Simulation summary

Formula  Symmetry  Theory  Result
BiIrS  P213  HSE06  calculated band gap 1.47 eV
Fe5Ge  P-3m1, No. 164  r2SCAN  largest atomic moment 2.79 μB; magnetisation 2.09 T; size of the spin polarisation at Fermi level 47 %; lead of parallel spins over the best other order 66 meV per magnetic atom
VLiF3  R3c, No. 161  r²SCAN+U  volume 10.9 Å³/atom
Al4CdP4Se  R3m, No. 160  r2SCAN  net moment 0.00 μB/atom